Relaxed structures from a DFT study of an O vacancy near the interface of amorphous Al2O3 on ZnO(11-20)

They can include metastable forms and reference structures, such as a clean host or a free molecule. Learned potentials proposed many of the starting structures, and made any amorphous part.

A reaction's end (Al50H2O138Zn64, charge +2), relaxed in r2SCAN:
254
Lattice="11.2082 0 0 0 10.4233 0 0 0 24.4161" pbc="T T T"
Zn 7.507 2.709 0.229
O 3.925 7.165 0.514
O 9.68 1.741 0.585
Zn 3.811 5.165 0.607
O 7.558 10.056 0.588
Zn 9.548 10.21 0.588
O 7.543 4.605 0.711
O 3.768 2.083 0.843
Zn 1.851 2.618 0.782
O 1.854 4.618 0.753
O 9.456 7.279 0.85
Zn 1.972 7.911 0.767
Zn 7.622 7.934 0.812
O 1.99 9.81 0.813
Zn 3.734 0.076 0.923
Zn 9.299 5.246 0.936
O 6.709 2.077 2.183
Zn 10.335 2.524 2.247
Zn 6.62 5.213 2.241
Zn 4.807 7.805 2.239
Zn 6.72 0.123 2.285
O 4.716 4.65 2.284
O 4.869 9.793 2.332
O 10.374 9.772 2.349
Zn 1.021 10.401 2.345
O 1.027 1.966 2.386
Zn 4.872 2.683 2.377
O 10.399 4.518 2.379
O 1.11 7.178 2.442
O 6.665 7.206 2.361
Zn 10.467 7.816 2.429
Zn 1.028 5.227 2.457
Zn 7.611 2.632 3.809
O 3.899 1.964 3.94
O 9.466 1.968 3.942
O 7.577 4.599 3.916
Zn 3.861 5.222 3.94
O 3.894 7.198 3.907
O 7.614 9.781 3.889
Zn 3.892 10.403 3.931
Zn 2.024 2.568 3.96
O 2.015 4.548 4.008
Zn 9.454 5.167 3.986
O 9.479 7.146 4.015
Zn 2.028 7.835 4.023
Zn 7.619 7.799 3.951
O 2.021 9.803 3.987
Zn 9.475 10.412 3.952
O 6.696 1.936 5.48
Zn 4.838 2.592 5.532
Zn 10.451 2.58 5.517
Zn 6.683 5.203 5.522
Zn 4.825 7.779 5.524
O 4.839 9.75 5.544
Zn 6.693 10.38 5.493
O 1.095 1.945 5.596
O 4.818 4.571 5.566
O 10.424 4.555 5.606
Zn 1.081 5.185 5.604
O 1.085 7.162 5.646
O 6.701 7.178 5.616
Zn 10.417 7.777 5.604
O 10.418 9.754 5.58
Zn 1.075 10.391 5.582
Zn 7.75 2.465 6.99
O 3.896 1.91 7.137
O 7.683 4.472 7.086
Zn 3.88 10.353 7.12
O 9.584 1.916 7.201
Zn 2.029 2.569 7.191
O 2.025 4.545 7.224
Zn 3.881 5.182 7.169
Zn 9.519 5.181 7.221
O 3.928 7.159 7.201
Zn 2.04 7.767 7.243
Zn 7.593 7.804 7.221
O 2.025 9.742 7.201
O 7.646 9.793 7.158
Zn 9.545 10.36 7.216
O 9.444 7.161 7.255
Zn 6.662 4.357 8.663
H 6.649 7.418 8.675
Zn 4.946 7.779 8.747
Zn 6.702 10.375 8.737
O 6.763 2.114 8.791
Zn 4.737 2.445 8.769
Zn 10.505 2.567 8.8
O 4.78 4.462 8.801
Zn 10.472 7.769 8.808
O 10.48 9.74 8.843
O 4.865 9.77 8.753
Zn 1.137 10.397 8.814
O 1.169 1.954 8.873
O 10.431 4.548 8.867
Zn 1.125 5.131 8.857
O 1.118 7.114 8.887
H 7.564 6.043 9.904
O 7.607 5.122 10.21
O 3.988 1.908 10.446
Zn 7.753 1.851 10.436
Zn 3.933 5.149 10.428
O 4.032 7.128 10.367
Zn 2.132 7.741 10.438
O 2.046 9.7 10.401
O 7.706 10.011 10.409
Zn 3.89 10.35 10.365
O 9.668 1.857 10.452
Zn 2.116 2.545 10.507
O 2.073 4.536 10.474
Zn 9.646 5.173 10.539
O 9.522 7.2 10.457
Zn 9.757 10.285 10.563
Zn 7.944 8.186 11.036
O 4.89 9.714 11.91
O 6.781 1.852 12.11
Zn 10.693 2.391 12.052
Zn 4.878 2.524 12.102
O 10.585 4.372 12.056
O 4.927 4.54 12.083
Zn 6.782 5.163 12.095
Zn 10.561 7.59 12.121
Zn 4.866 7.741 12.057
O 1.346 1.783 12.167
Zn 1.223 5.086 12.209
O 1.273 7.138 12.221
O 10.585 9.58 12.221
Zn 1.25 10.246 12.163
O 6.741 7.13 12.313
Zn 6.688 10.282 12.381
O 8.087 4.136 12.975
O 8.162 9.181 13.042
O 9.237 6.489 13.157
O 2.678 9.396 13.235
O 9.323 1.525 13.393
O 3.759 1.612 13.406
O 2.497 4.165 13.374
O 3.769 6.785 13.401
Al 7.812 2.499 13.457
Al 4.143 10.327 13.521
Al 9.716 4.826 13.633
Al 4.016 5.034 13.606
Al 2.297 7.745 13.604
Al 7.919 7.537 13.683
Al 2.206 2.401 13.818
Al 9.615 9.925 13.908
O 0.556 2.891 14.342
O 5.686 10.058 14.303
O 0.2 5.559 14.356
O 11.11 0.247 14.614
Al 10.4 1.933 14.843
O 6.817 2.064 14.829
O 9.857 8.29 14.836
O 4.926 4.245 14.868
O 9.475 3.697 15.046
O 1.336 8.127 15.088
Al 11.126 7.076 15.189
Al 1.264 4.358 15.317
Al 6.812 0.346 15.409
O 7.475 7.309 15.368
O 8.552 10.396 15.463
O 2.461 0.384 15.673
O 2.512 2.991 15.743
O 2.724 5.557 15.708
Al 1.011 9.87 15.729
Al 6.16 3.249 15.98
Al 3.769 4.164 16.271
O 6.884 4.87 16.27
Al 8.923 7.738 16.34
O 4.94 7.752 16.314
Al 6.233 6.512 16.473
O 10.118 1.818 16.592
O 10.281 6.637 16.661
Al 9.939 3.575 16.778
Al 3.172 1.507 16.864
O 4.646 2.694 16.923
O 0.337 4.365 16.87
Al 3.417 6.766 16.987
O 6.312 0.11 17.055
Al 9.44 0.173 17.084
O 11.096 9.735 17.201
O 7.278 2.757 17.367
O 4.579 5.413 17.444
Al 5.01 9.13 17.646
O 1.714 6.839 17.731
O 8.694 8.827 17.672
O 3.913 0.065 17.846
Al 7.436 4.587 17.937
Al 0.173 5.914 18.009
O 7.215 6.623 17.995
O 9.2 4.447 18.152
Al 7.017 1.275 18.251
O 2.137 1.615 18.408
O 3.879 7.886 18.428
O 8.669 0.745 18.614
O 2.787 4.175 18.817
Al 7.583 8.124 18.89
Al 11.101 9.043 18.869
Al 4.505 4.529 19.037
Al 1.322 3.064 19.096
O 10.671 7.319 19.128
O 6.137 9.139 19.139
Al 2.818 0.167 19.206
O 6.258 4.198 19.235
Al 2.353 7.674 19.165
O 1.628 9.266 19.303
O 10.863 2.395 19.367
O 0.398 4.757 19.414
Al 9.967 3.955 19.756
O 6.271 1.495 19.925
Al 9.677 1.27 20.091
O 10.374 9.956 20.194
O 8.632 2.788 20.301
Al 6.96 3.15 20.53
O 2.162 6.655 20.495
O 8.143 7.746 20.504
Al 5.713 10.277 20.462
Al 2.309 4.824 20.671
Al 9.786 6.971 20.656
O 3.907 10.321 20.655
O 4.173 4.753 20.774
O 1.79 3.047 20.854
O 9.467 5.239 20.909
O 6.861 4.397 21.81
O 11.023 7.641 21.775
O 6.634 9.659 21.838
O 1.369 0.178 22.023
O 10.127 1.182 21.971
Al 10.868 9.934 21.964
Al 5.265 5.094 22.105
O 5.44 6.854 22.139
Al 7.089 7.79 22.122
Al 1.641 1.985 22.198
Al 1.588 7.098 22.158
Al 3.122 10.121 22.341
O 1.816 5.273 22.365
Al 8.635 4.947 22.51
O 2.914 8.281 22.539
O 3.287 1.584 22.724
O 8.467 6.797 22.788
O 8.761 3.298 23.104
Al 10.105 2.275 23.367
Al 4.561 7.928 23.405
O 0.662 2.798 23.485
O 4.61 4.177 23.5
O 10.161 9.224 23.45
O 6.113 1.577 23.628
O 10.282 5.315 23.598
Al 10.215 7.362 23.561
O 4.505 9.816 23.571
Al 6.351 10.166 23.605
Al 4.543 2.4 23.668
Al 0.825 5.057 23.767
O 6.373 8.251 23.813
O 0.858 6.977 23.924

A reaction's end (Al50H2O138Zn64, charge +2), relaxed in r2SCAN:
254
Lattice="11.2082 0 0 0 10.4233 0 0 0 24.4161" pbc="T T T"
Zn 7.512 2.716 0.233
O 3.929 7.175 0.512
O 9.682 1.753 0.589
Zn 3.815 5.175 0.605
O 7.56 10.063 0.59
Zn 9.553 10.221 0.585
O 7.547 4.608 0.72
Zn 1.858 2.629 0.789
O 1.858 4.627 0.754
O 9.465 7.286 0.847
Zn 1.976 7.923 0.755
Zn 7.635 7.937 0.784
O 1.996 9.821 0.825
Zn 3.741 0.087 0.924
O 3.775 2.095 0.852
Zn 9.304 5.252 0.931
O 6.713 2.098 2.214
Zn 6.622 5.218 2.246
Zn 4.812 7.825 2.226
Zn 6.726 0.146 2.284
Zn 10.338 2.543 2.25
O 4.718 4.667 2.287
O 6.668 7.217 2.33
O 4.875 9.813 2.343
O 1.031 1.983 2.396
Zn 4.873 2.7 2.391
O 10.402 4.539 2.382
O 1.118 7.194 2.44
Zn 10.479 7.833 2.417
O 10.376 9.789 2.353
Zn 1.026 10.42 2.35
Zn 1.034 5.242 2.455
Zn 7.617 2.66 3.842
Zn 3.902 0.007 3.942
O 9.473 1.991 3.946
O 7.585 4.63 3.93
Zn 3.864 5.251 3.94
O 3.918 7.229 3.908
Zn 7.623 7.835 3.884
O 7.611 9.817 3.912
Zn 9.482 0.017 3.952
O 3.903 1.988 3.962
Zn 2.023 2.59 3.975
O 2.02 4.569 4.008
Zn 9.46 5.2 3.985
O 9.484 7.187 4.02
Zn 2.056 7.86 4.003
O 2.03 9.827 3.996
Zn 6.696 0.062 5.5
O 6.72 2.026 5.542
Zn 10.438 2.61 5.533
Zn 6.676 5.208 5.535
Zn 4.822 7.842 5.53
Zn 1.092 0.003 5.592
O 1.092 1.977 5.618
Zn 4.832 2.618 5.562
O 4.812 4.598 5.561
O 10.426 4.587 5.601
Zn 1.094 5.189 5.616
O 1.142 7.172 5.635
O 6.686 7.197 5.559
Zn 10.508 7.809 5.564
O 4.851 9.812 5.575
O 10.426 9.787 5.591
Zn 7.841 7.925 6.847
Zn 7.665 2.642 7.14
Zn 9.565 0.041 7.207
O 3.923 1.961 7.197
O 9.522 1.996 7.203
Zn 2.041 2.579 7.225
O 2.04 4.558 7.234
O 7.623 4.639 7.189
Zn 3.89 5.193 7.175
Zn 9.528 5.172 7.234
O 3.962 7.178 7.201
O 9.538 7.17 7.222
Zn 2.066 7.788 7.245
O 2.028 9.764 7.213
O 7.664 9.809 7.158
Zn 3.878 10.409 7.161
Zn 6.605 0.06 8.682
O 6.752 1.978 8.794
Zn 10.485 2.546 8.825
Zn 4.865 2.614 8.782
O 10.456 4.521 8.844
O 4.852 4.595 8.813
Zn 6.704 5.179 8.796
Zn 4.831 7.76 8.826
Zn 10.509 7.757 8.828
O 4.85 9.71 8.774
Zn 1.104 10.383 8.829
O 1.145 1.936 8.876
Zn 1.121 5.135 8.868
O 1.147 7.125 8.876
O 10.422 9.745 8.866
H 6.601 7.041 9.122
H 8.402 9.289 9.227
O 7.866 9.489 10.017
O 7.66 4.52 10.337
O 4.002 1.938 10.396
Zn 7.729 2.521 10.408
O 3.964 7.11 10.43
O 9.529 7.058 10.392
O 2.044 9.709 10.402
Zn 3.886 10.386 10.378
O 9.586 1.844 10.464
Zn 2.117 2.53 10.499
O 2.048 4.52 10.482
Zn 3.903 5.125 10.456
Zn 9.562 5.052 10.515
Zn 2.085 7.747 10.481
Zn 7.662 7.554 10.581
Zn 9.716 10.326 10.653
O 4.902 9.717 11.917
Zn 6.791 5.053 12.049
O 6.81 1.798 12.06
Zn 10.672 2.372 12.052
Zn 4.892 2.486 12.078
O 10.546 4.336 12.078
O 4.904 4.503 12.085
Zn 10.474 7.57 12.07
Zn 4.841 7.739 12.085
O 1.331 1.769 12.154
Zn 1.173 5.069 12.219
O 1.22 7.127 12.224
O 6.71 7.056 12.248
O 10.57 9.554 12.224
Zn 1.229 10.233 12.169
Zn 6.659 10.274 12.493
O 8.04 4.109 13.103
O 9.21 6.469 13.138
O 8.129 9.216 13.053
O 2.668 9.363 13.208
O 9.323 1.504 13.408
O 3.746 1.599 13.382
Al 7.794 2.442 13.448
O 2.478 4.159 13.37
O 3.748 6.764 13.408
Al 4.006 5.011 13.601
Al 7.889 7.541 13.592
Al 2.269 7.718 13.595
Al 4.103 10.316 13.555
Al 9.682 4.806 13.656
Al 2.197 2.397 13.799
Al 9.598 9.914 13.917
O 0.559 2.87 14.345
O 5.641 10.038 14.343
O 0.19 5.544 14.358
O 11.109 0.234 14.615
O 6.796 2.021 14.822
O 9.863 8.284 14.822
Al 10.399 1.925 14.855
O 4.918 4.224 14.863
O 9.507 3.68 15.083
O 1.335 8.111 15.088
Al 11.119 7.066 15.18
Al 1.258 4.34 15.318
O 7.465 7.31 15.306
Al 6.803 0.317 15.428
O 8.546 10.385 15.48
O 2.486 0.35 15.646
O 2.513 2.968 15.74
O 2.717 5.534 15.71
Al 1.015 9.854 15.722
Al 6.161 3.236 15.961
Al 3.767 4.143 16.269
O 6.882 4.861 16.252
O 4.937 7.738 16.308
Al 8.908 7.73 16.303
Al 6.245 6.51 16.429
O 10.132 1.793 16.609
O 10.271 6.629 16.652
Al 3.176 1.489 16.849
Al 9.955 3.55 16.803
O 4.651 2.673 16.915
O 0.351 4.348 16.889
Al 3.418 6.745 16.982
O 6.31 0.095 17.073
Al 9.444 0.153 17.09
O 11.108 9.723 17.203
O 7.283 2.751 17.354
O 4.574 5.392 17.438
Al 5.007 9.111 17.649
O 1.713 6.834 17.728
O 8.694 8.815 17.652
O 3.906 0.045 17.84
Al 7.437 4.586 17.917
Al 0.169 5.911 18.003
O 7.223 6.623 17.958
Al 7.022 1.275 18.247
O 9.199 4.443 18.157
O 2.137 1.607 18.395
O 3.885 7.864 18.427
O 8.668 0.732 18.619
O 2.787 4.168 18.819
Al 7.586 8.116 18.873
Al 11.113 9.039 18.87
Al 4.506 4.525 19.033
Al 1.323 3.06 19.083
O 10.673 7.318 19.125
O 6.135 9.121 19.143
Al 2.82 0.165 19.202
O 6.264 4.2 19.226
Al 2.357 7.665 19.159
O 1.636 9.259 19.31
O 10.861 2.398 19.357
O 0.401 4.76 19.422
Al 9.968 3.957 19.759
O 6.273 1.496 19.919
Al 9.679 1.27 20.086
O 10.384 9.957 20.194
O 8.635 2.786 20.305
Al 6.963 3.154 20.521
O 2.166 6.653 20.494
O 8.143 7.739 20.492
Al 5.718 10.276 20.453
Al 9.79 6.971 20.649
Al 2.302 4.82 20.661
O 3.911 10.327 20.654
O 1.787 3.04 20.847
O 4.173 4.749 20.771
O 9.467 5.241 20.91
O 6.861 4.398 21.805
O 11.024 7.639 21.774
O 6.639 9.666 21.834
O 1.375 0.182 22.029
O 10.133 1.188 21.972
Al 10.874 9.94 21.963
Al 5.265 5.096 22.099
O 5.442 6.857 22.135
Al 7.09 7.794 22.109
Al 1.644 1.99 22.199
Al 1.593 7.097 22.153
Al 3.127 10.127 22.338
O 1.817 5.271 22.361
Al 8.633 4.952 22.505
O 2.917 8.286 22.538
O 3.29 1.591 22.731
O 8.464 6.802 22.789
O 8.764 3.306 23.107
Al 10.108 2.283 23.367
Al 4.564 7.934 23.399
O 0.666 2.808 23.487
O 4.615 4.185 23.501
O 10.168 9.229 23.451
O 6.117 1.584 23.641
O 10.285 5.322 23.596
Al 10.223 7.365 23.554
O 4.507 9.822 23.572
Al 6.354 10.173 23.602
Al 4.547 2.409 23.673
Al 0.829 5.055 23.763
O 6.375 8.26 23.803
O 0.865 6.979 23.92

A reaction's end (Al50H2O138Zn64, charge +2), relaxed in r2SCAN:
254
Lattice="11.2082 0 0 0 10.4233 0 0 0 24.4161" pbc="T T T"
Zn 7.497 2.72 0.217
O 3.921 7.174 0.504
O 9.693 1.745 0.585
Zn 3.806 5.174 0.593
O 7.557 10.062 0.58
Zn 9.549 10.218 0.58
O 1.854 4.623 0.748
O 7.542 4.614 0.702
Zn 1.969 7.924 0.744
O 3.769 2.094 0.841
Zn 1.852 2.626 0.779
O 9.463 7.282 0.845
Zn 7.635 7.933 0.769
O 1.99 9.82 0.825
Zn 3.733 0.088 0.911
Zn 9.301 5.248 0.925
O 6.711 2.099 2.186
Zn 10.337 2.542 2.242
Zn 6.613 5.224 2.224
Zn 4.805 7.831 2.208
Zn 6.723 0.147 2.273
O 4.713 4.668 2.274
O 6.659 7.219 2.315
O 4.871 9.817 2.33
Zn 1.015 10.421 2.345
O 1.028 1.983 2.389
Zn 4.871 2.703 2.371
O 10.401 4.536 2.376
Zn 1.031 5.243 2.445
O 1.112 7.195 2.431
Zn 10.475 7.834 2.411
O 10.367 9.788 2.354
Zn 7.616 2.667 3.808
Zn 3.891 0.014 3.921
O 3.901 1.995 3.942
O 9.466 1.993 3.938
O 7.579 4.636 3.905
Zn 3.86 5.259 3.924
O 3.916 7.235 3.892
Zn 7.611 7.837 3.864
O 7.603 9.816 3.904
Zn 9.473 0.018 3.953
Zn 2.023 2.593 3.961
O 2.021 4.572 3.997
Zn 9.455 5.199 3.975
O 9.469 7.186 4.009
Zn 2.056 7.87 3.983
O 2.02 9.835 3.994
Zn 6.678 0.055 5.492
O 6.702 2.018 5.491
Zn 4.831 2.645 5.531
Zn 10.441 2.611 5.518
Zn 6.68 5.222 5.511
Zn 4.821 7.846 5.512
Zn 10.496 7.814 5.543
Zn 1.08 0.012 5.59
O 1.095 1.984 5.605
O 4.813 4.623 5.554
O 10.426 4.587 5.588
Zn 1.09 5.189 5.599
O 1.121 7.172 5.598
O 6.689 7.21 5.561
O 4.836 9.811 5.551
O 10.415 9.788 5.593
Zn 7.894 7.991 6.778
Zn 3.876 0.03 7.116
Zn 7.704 2.54 7.062
O 7.663 4.568 7.108
Zn 9.567 0.018 7.241
O 3.903 1.993 7.154
O 9.56 1.981 7.196
Zn 2.02 2.605 7.215
O 2.025 4.582 7.231
Zn 3.88 5.202 7.167
Zn 9.54 5.181 7.225
O 3.896 7.19 7.156
O 9.543 7.175 7.217
Zn 1.979 7.805 7.213
O 2.032 9.779 7.211
O 7.65 9.847 7.152
Zn 6.719 4.624 8.737
O 4.863 9.823 8.75
Zn 6.744 0.015 8.806
O 6.76 2.025 8.774
Zn 4.822 2.531 8.77
Zn 10.496 2.571 8.825
O 4.825 4.563 8.796
O 10.447 4.55 8.85
Zn 10.469 7.791 8.846
Zn 4.418 7.972 8.797
Zn 1.114 10.406 8.841
O 1.161 1.961 8.876
Zn 1.114 5.16 8.874
H 6.719 6.994 8.871
O 1.132 7.15 8.882
O 10.454 9.76 8.861
H 6.829 7.735 8.977
O 7.681 4.503 10.347
Zn 3.879 0.009 10.391
O 3.991 1.972 10.418
Zn 7.762 2.478 10.436
O 3.965 7.124 10.426
O 2.059 9.707 10.4
O 7.679 9.761 10.382
O 9.618 1.861 10.451
Zn 2.104 2.562 10.515
O 2.05 4.553 10.484
Zn 3.917 5.131 10.453
Zn 9.559 5.096 10.528
O 9.566 7.101 10.452
Zn 2.046 7.746 10.516
Zn 9.614 10.309 10.571
Zn 7.968 7.989 11.047
O 4.91 9.719 11.88
Zn 10.672 2.366 12.049
Zn 6.815 5.085 12.038
O 6.802 1.846 12.063
Zn 4.898 2.516 12.103
O 10.549 4.343 12.081
O 4.919 4.529 12.076
Zn 10.532 7.573 12.147
Zn 4.877 7.748 12.089
O 1.337 1.772 12.159
Zn 1.18 5.059 12.243
O 10.554 9.567 12.197
Zn 1.219 10.236 12.175
Zn 6.758 10.271 12.207
O 1.25 7.127 12.259
O 6.725 7.055 12.312
O 8.042 4.12 13.114
O 8.139 9.151 13.062
O 9.218 6.471 13.173
O 2.689 9.384 13.213
O 9.315 1.507 13.405
O 3.763 1.594 13.384
O 2.5 4.149 13.367
O 3.772 6.774 13.408
Al 7.787 2.451 13.458
Al 4.167 10.311 13.496
Al 4.02 5.019 13.599
Al 2.308 7.741 13.618
Al 9.687 4.8 13.665
Al 7.881 7.507 13.688
Al 2.213 2.385 13.813
Al 9.602 9.9 13.908
O 5.667 9.995 14.307
O 0.57 2.863 14.353
O 0.203 5.537 14.369
O 11.106 0.227 14.601
Al 10.401 1.92 14.849
O 6.794 2.015 14.829
O 9.883 8.273 14.842
O 4.928 4.226 14.861
O 9.515 3.676 15.089
O 1.353 8.117 15.101
Al 11.145 7.059 15.199
Al 1.264 4.332 15.331
Al 6.799 0.291 15.39
O 7.48 7.295 15.384
O 8.548 10.363 15.468
O 2.448 0.381 15.674
O 2.526 2.979 15.745
O 2.722 5.542 15.711
Al 1.005 9.861 15.728
Al 6.167 3.227 15.971
Al 3.78 4.154 16.265
O 6.88 4.853 16.272
O 4.942 7.734 16.314
Al 8.94 7.729 16.332
Al 6.234 6.494 16.481
O 10.13 1.781 16.603
O 10.291 6.618 16.667
Al 9.958 3.537 16.81
Al 3.173 1.501 16.858
O 4.653 2.688 16.931
O 0.358 4.332 16.904
Al 3.417 6.754 16.984
O 6.313 0.084 17.05
Al 9.434 0.149 17.084
O 11.094 9.715 17.202
O 7.289 2.741 17.361
O 4.579 5.403 17.444
Al 5.011 9.121 17.635
O 1.714 6.827 17.733
O 8.697 8.803 17.677
O 3.915 0.059 17.842
Al 7.439 4.571 17.933
Al 0.177 5.902 18.016
O 7.206 6.598 18.01
Al 7.015 1.259 18.237
O 9.203 4.435 18.162
O 2.137 1.609 18.404
O 3.877 7.883 18.421
O 8.664 0.727 18.615
O 2.781 4.171 18.815
Al 7.577 8.105 18.887
Al 11.102 9.036 18.87
Al 4.503 4.511 19.029
Al 1.319 3.06 19.081
O 10.675 7.312 19.131
O 6.134 9.124 19.138
Al 2.818 0.162 19.197
O 6.257 4.181 19.23
Al 2.354 7.67 19.159
O 1.628 9.262 19.306
O 10.857 2.395 19.354
O 0.4 4.758 19.437
Al 9.965 3.952 19.765
O 6.271 1.486 19.915
Al 9.674 1.265 20.081
O 10.377 9.954 20.196
O 8.633 2.78 20.31
Al 5.711 10.271 20.45
Al 6.958 3.139 20.523
O 2.166 6.655 20.492
O 8.143 7.741 20.506
Al 9.786 6.966 20.649
Al 2.298 4.82 20.654
O 3.905 10.32 20.652
O 1.784 3.039 20.845
O 4.168 4.745 20.766
O 9.458 5.238 20.913
O 6.856 4.388 21.806
O 11.018 7.631 21.775
O 6.632 9.661 21.831
O 1.368 0.179 22.028
O 10.131 1.186 21.971
Al 10.868 9.939 21.963
Al 5.261 5.093 22.091
O 5.437 6.854 22.131
Al 1.587 7.092 22.149
Al 7.085 7.791 22.11
Al 1.637 1.988 22.192
Al 3.12 10.124 22.331
O 1.814 5.268 22.356
Al 8.621 4.947 22.507
O 2.909 8.284 22.536
O 3.283 1.588 22.723
O 8.454 6.795 22.798
O 8.758 3.3 23.109
Al 10.106 2.28 23.365
Al 4.557 7.931 23.391
O 10.164 9.223 23.449
O 0.662 2.811 23.481
O 4.609 4.183 23.495
O 6.109 1.582 23.628
O 10.281 5.315 23.593
Al 10.219 7.358 23.551
O 4.5 9.821 23.565
Al 6.347 10.171 23.595
Al 4.539 2.408 23.661
Al 0.824 5.046 23.755
O 6.365 8.259 23.801
O 0.86 6.972 23.918
